Compound & Symmetry & Case & Theory & Remark & me* [m_e] \\
\hline
PoGa2Se4 & No. 87 & - & HSE06 hybrid DFT & - & 0.26 \\
MgTaVO6 & Cm & - & rSCAN & doubtful & 2.48 \\
SiAsS & P-1 & sheet, 2 layers & DFT-LDA & - & 0.30 \\
Mo3S2Se3Te & No. 8 & 2D sheet, thickness of 2 layers & r²SCAN+D3(BJ)-ATM+SOC & - & 0.50 \\
LiCrSe2 & No. 166 & - & HSE06 hybrid DFT & - & 0.73 \\
scandium sesquitelluride & No. 148 & - & EV93 & - & 0.97 \\
CaMg3F8 & No. 221 & - & HLE16 & - & 0.63 \\
MoSeTe & No. 186 & - & HSE06 hybrid DFT & - & 0.49 \\
Mg2CdHf3N6 & No. 157 & - & r2SCAN meta-GGA & - & 0.80 \\
La2Ni2O5 & No. 84 & - & TM & - & 1.97 \\
Rb2CaCl2I2 & I4/mmm & - & optB88-vdW & - & 0.33 \\
Ag2InGaGeO6 & No. 5 & - & r2SCAN meta-GGA & - & 0.39 \\
BaNiO2 & P3121 & - & r²SCAN+rVV10 & - & 0.76 \\
Cd2HgZn2S5 & Cm & - & r2SCAN meta-GGA & - & 0.15 \\
NiNbO4 & No. 109 & - & r2SCAN meta-GGA & - & 3.55 \\
La4PbGeI4 & No. 12 & - & r²SCAN+D3(BJ) & - & 0.42 \\
ordered Sc2Te2.75Se0.25 & No. 5 & - & r2SCAN meta-GGA & doubtful & 0.39 \\
Mg5Se4Te & I-4m2 & - & r2SCAN meta-GGA & - & 0.22 \\
In2S2Se & No. 166 & 2D sheet, number of layers: 1 & r²SCAN+D3(BJ) & - & 0.25 \\
Mg5STe4 & I-4m2 & - & optB86b-vdW & - & 0.21 \\
ZrVO4F & No. 12 & - & LDA+U & - & 1.63 \\
Sc3GaN4 & C2/c & - & r2SCAN meta-GGA & - & 0.37 \\
Pb2GeBr6 & P-31m & sheet, 2 layers & r²SCAN+rVV10 & - & 0.32 \\
Sb2STe2 & Pm & sheet, 1 layer & r²SCAN+D3(BJ) & - & 0.15 \\